Calculated properties

compound; symmetry; system; method; result
Co2 O5 P1 (001) surface; I4_1/amd; terminated by half a layer of Co, with 2 O beneath; r²SCAN; moment within spheres of topmost atoms (Co) 2.58 μB
GaRuSbO6; P42nm; (100) surface, ending in O (out of 3 O) over 2 O (out of 3 O) and GaRuSb; r²SCAN; moment within spheres of topmost atoms (Ru) 0.00 μB
Heusler Au2MnAl (100) surface; -; terminated by half a layer of MnAl, with 2 Au beneath; r²SCAN; moment within spheres of topmost atoms (Mn) 4.19 μB
Fe1 In3 O10 Ti2 (100) surface; P2_1; O-terminated, with O and 2 O beneath; r²SCAN+U; moment within spheres of topmost atoms (Fe) 3.87 μB
mullite-type Bi2Fe2Ga2O9 (100) surface; -; Bi-terminated, with GaO beneath; r²SCAN+U; moment within spheres of topmost atoms (Fe) 3.82 μB
Fe3 O3 Se2 Sr2 (100) surface; Pbam; Fe-terminated, with O beneath; r²SCAN; moment within spheres of topmost atoms (Fe) 3.04 μB
Sr2CuWO6; I4/m; (001) surface, ending in half a plane of Sr over O; r²SCAN; moment within spheres of topmost atoms (Cu) 0.67 μB
Bi1 Gd2 O2 (103) surface; I4/mmm; O-terminated, with Gd2Bi beneath; r²SCAN; moment within spheres of topmost atoms (Gd) 6.83 μB
B2 CoGa; Pm-3m; (110) surface, ending in CoGa over CoGa; r²SCAN; moment within spheres of topmost atoms (Co) 1.35 μB
La11 O26 V4 (010) surface; P-1; O-terminated, with O and O beneath; r²SCAN; moment within spheres of topmost atoms (V) 0.00 μB
MgMn2Se3; Immm; (010) surface, ending in MgMn2Se3 over MgMn2Se3; r²SCAN; moment within spheres of topmost atoms (Mn) 4.36 μB
Fe4 Sn1 Ti1 (100) surface; F-43m; terminated by half a layer of Sn, with 2 Fe beneath; r²SCAN; "moment within spheres of topmost atoms (Fe) 2.96 μB; moment within spheres of topmost atoms (Ti) 1.20 μB"
Ni7Ir; Fm-3m; (110) surface, ending in half a plane of Ni over Ni3Ir; r²SCAN; "moment within spheres of topmost atoms (Ni) 0.91 μB; moment within spheres of topmost atoms (Ir) 0.78 μB"
full-Heusler Co2FeGa (110) surface; -; Co2FeGa-terminated, with Co2FeGa beneath; r²SCAN; "moment within spheres of topmost atoms (Fe) 3.04 μB; moment within spheres of topmost atoms (Co) 1.65 μB"
Si1 V2 (100) surface; Pnma; Si-terminated, with V beneath; r²SCAN; moment within spheres of topmost atoms (V) 1.62 μB
Cr1 F6 Zn1 (01-12) surface; R-3; F-terminated, with 2 F beneath; r²SCAN+U; moment within spheres of topmost atoms (Cr) 1.57 μB